RbNdRu₄P₄ (space group C2/m) by r²SCAN -> density 6.75 g/cm³, decomposition energy ΔE_d (compound minus competing phases) 63 meV per atom, total DOS at the Fermi energy 0.35 per eV per atom
TlNiCoSe₂ (space group I4̄m2) by r²SCAN -> formation energy -0.29 eV atom⁻¹